Crystal & System & Method & Remark & Charge state of lowest formation energy over the whole Si band gap [e] \\
\hline
O dangling bond (backed by one Si) with added OH near the interface of SiO2 on Si(001) & 4.0 Å from interface 1 on the amorphous SiO2 side & hybrid DFT (HSE06) & one site in one model; shallow levels aren't counted; a lower structure may be missing & 0.00 \\
an O vacancy near the interface of HfO2/SiO2 on Si(110) & 1.0 Å into the amorphous SiO2 from interface 2, the first interface of SiO2 with HfO2, at a site bonded to 2 Hf + 1 Si & DFT (r2SCAN) & one site in one model; shallow levels aren't counted & 0.00 \\